First-principles data

At the GGA-PBEsol level, Mo2Ta2Nb3 (No. 166) shows a volume of 16.8 Å³/atom. At the GGA-PBEsol level, TiRbKCl5 (No. 47) (superlattice with 1/1 periodicity) shows a volume of 28.9 Å³/atom.